DFT results

With LDA+U, we obtain for CuAl2O4 (I41/amd) a density of states within about 0.4 eV of the Fermi energy of 0.421 states/eV per atom, a spin polarisation near the Fermi level of -87.05 % and a largest on-site spin moment of 0.577 Bohr magnetons.